CCSD(T)//ωB97X-D3(BJ) predicts that the gas-phase reaction e + TiCl₂(NH₃) → NH₃⁺ + TiCl₂ + 2e (remark: not checked against measurements) has a thermodynamic threshold energy at 0 K of 11.42 eV.